Formula & Case & Functional & Remark & Quadrupole coupling C_Q of ¹⁷O [MHz] \\
\hline
In$_{2}$O$_{3}$ with an amorphous structure & O atom (bonded to 4 In at 2.10 to 2.32 Å) (the lower in coupling of 2 such), pristine, quenched model 3 & LAK on r²SCAN geometries & such values missed their lab check; a learned potential made the glass & -2.36 \\